According to HSE06 on r2SCAN geometries, an ordered alloy formed by replacing 1 out of every 8 Ga atoms with Al in gallium(III) nitride (GaN) (P63mc) (WZ structure, P3m1 Ga7AlN8 cell, charge state q = 0, tension ∥ [0001], other σ_ij = 0) (remark: on a coarse k-mesh that may miss the band edges) has an energy gap E_g at the strain where the r2SCAN stress is largest (top of the filled states to bottom of the empty states, vanishing if the solute adds free electrons or holes) of 1.94 eV.